Simulation summary

optB88-vdW gives Mg₃Y₃LuCo₂ (Pm, no. 6) (remark: doubtful: it includes the strain energy of another functional's geometry) a formation energy from the elements of -0.2 eV atom⁻¹.
PET-MAD-S 1.6 (machine-learned potential) predicts that PdTl₂Br₂Cl₄ (I4/mmm, no. 139) has a C44 of 11.22 GPa, a Poisson's ratio (Hill) of 0.289, a polycrystalline longitudinal elastic wave velocity vl of 2.310 km s⁻¹, a transverse sound velocity vt of the polycrystalline aggregate of 1.259 km s⁻¹ and a Debye characteristic temperature from elastic data of 138.5 K.
HSE06 gives BeZnSe₂ (Pmc2₁, no. 26) a unit cell dimension a of 3.806 Å, a lattice parameter b of 6.660 Å and a lattice parameter c of 6.296 Å.
PBEsol gives CsPbInBr₆ (P312, no. 149) a formation energy from the elements of -1.2 eV atom⁻¹.